First-principles data

| crystal | space group | case | functional | remark | formation enthalpy [eV] |
|---|---|---|---|---|---|
| LaSc3N4 | Cmmm | neutral vacant La site, 32 atoms per supercell, pure elements as reference | r2SCAN | doubtful: it includes the strain energy of another functional's geometry | 7.09 |